First-principles data

Formula	System	Method	Remark	Result
clean ruthenium (0001) surface	reaction [CHO2]* + Hf(NMe2)4 → NMe2* + [CHO2]Hf(NMe2)3* (Hf(NMe2)4 = tetrakis(dimethylamido)hafnium) at a full inhibitor layer of HCOOH (bound by HCOOH → CHO2* + ½ H2; 7.6 per nm²), 1.57 nm² surface unit cell, gas-phase pressure of 10 Pa	transition-state theory on optB88-vdW//r2SCAN+rVV10	not checked against measurements; an inhibitor lifts off the surface, over an unknown barrier; includes a rearrangement of the surface; with estimated vibrations	log10 of the surface reaction rate constant relative to the adsorbed state, k in s⁻¹, T = 250 °C -12.1
hydroxylated (-111) surface of monoclinic ZrO2, with 4.5 bridging OH groups per nm²	reaction O-[C5H13O2Si]* + MoO2Cl2 → O-MoOCl2(O[C5H13O2Si])* at a full inhibitor layer of trimethoxy(propyl)silane (bound by Si(nPr)(OMe)3 + H* → SiC5H13O2* + CH4O; 2.3 per nm²), 1.33 nm² surface unit cell, gas-phase pressure of 10 Pa	transition-state theory on optB88-vdW//r2SCAN+rVV10	not checked against measurements; from a constrained structure, not a true saddle; the true top may be higher; with estimated vibrations	log10 of the surface reaction rate constant relative to the adsorbed state, k in s⁻¹, T = 400 °C 4.6
bare W(110)	reaction Ta(NtBu)(NMe2)3 → Ta(NtBu)(NMe2)2* + NMe2* (Ta(NtBu)(NMe2)3 = (tert-butylimido)tris(dimethylamido)tantalum) at a full inhibitor layer of aniline (bound by aniline → C6H6N* + ½ H2; 2.0 per nm²), 1.48 nm² cell, gas at 10 Pa	transition-state theory on optB88-vdW//r2SCAN+rVV10	not checked against measurements; with estimated vibrations	log10 of the surface reaction rate constant relative to the adsorbed state, k in s⁻¹, T = 250 °C 2.6
amorphous Al2O3 with 7.2 OH/nm²	reaction O-H* + MoCl5 → O-MoCl4* + HCl at a full inhibitor layer of benzotriazole (bound by benzotriazole + OH* → C6H4N3* + H2O; 3.6 per nm²), 1.11 nm² surface unit cell, gas-phase pressure of 10 Pa	transition-state theory on rev-vdW-DF2//r2SCAN+rVV10	not checked against measurements; a structure isn't fully relaxed; from a constrained structure, not a true saddle; one patch of a glass that a learned potential made; the slab has a lower form; with estimated vibrations	log10 of the surface reaction rate constant relative to the adsorbed state, k in s⁻¹, T = 400 °C -19.1
pristine (100) surface of TiN	reaction HfCl4 → HfCl4* (between the inhibitors) at a full inhibitor layer of ethanol (bound by EtOH → C2H5O* + ½ H2; 6.7 per nm²), less one molecule per cell,, 1.78 nm² surface unit cell, gas-phase pressure of 10 Pa	transition-state theory on rev-vdW-DF2//r2SCAN+rVV10	not checked against measurements; from a constrained structure, not a true saddle; the top may be a constrained point on the way into the layer; with estimated vibrations	log10 of the surface reaction rate constant relative to the adsorbed state, k in s⁻¹, T = 250 °C 9.1
a-SiO2 (F coverage: 4.1 nm⁻²)	reaction F* + RuO4 → RuO4F* (bound by one of its O in the place of that F), 1.45 nm² surface unit cell, gas-phase pressure of 10 Pa	transition-state theory on optB88-vdW//r2SCAN+rVV10	r2SCAN+rVV10 missed its lab check on sticking probabilities; one patch of a glass that a learned potential made; the saddle may be that of another motion; the slab has a lower form; with estimated vibrations	log10 of the surface reaction rate constant relative to the adsorbed state, k in s⁻¹, T = 250 °C -3.7
NH2/NH-terminated amorphous Si3N4 (4.3 NH2/nm², 4.3 NH/nm²)	reaction N-H* + MoCp2H2 → N-MoH(C5H5)2* + H2 (MoCp2H2 = bis(cyclopentadienyl)dihydridomolybdenum) at a full inhibitor layer of acetylacetone (enol) (bound by Hacac + NH2* → C5H7O2* + NH3; 3.4 per nm²), less one molecule per cell,, 1.16 nm² surface unit cell, gas-phase pressure of 10 Pa	transition-state theory on optB88-vdW//r2SCAN+rVV10	not checked against measurements; a spectator ligand has slipped on or left its metal; an unconfirmed saddle; its edge-sharing tetrahedra may be unusually reactive; one patch of a glass that a learned potential made; the slab has a lower form; with estimated vibrations	log10 of the surface reaction rate constant relative to the adsorbed state, k in s⁻¹, T = 250 °C -17.9
amorphous HfO2 with 6.7 OH per nm², carrying the product of O-H* + RuO4 → O-RuO3(OH)*	reaction RuO3(OH)* + H2 → RuHO2(OH)2*, 1.19 nm² surface unit cell, gas-phase pressure of 10 Pa	transition-state theory on rev-vdW-DF2//r2SCAN+rVV10	not checked against measurements; its electronic state is in doubt; one patch of a glass that a learned potential made; other bonds change too; with estimated vibrations	log10 of the surface reaction rate constant relative to the adsorbed state, k in s⁻¹, T = 250 °C -7.3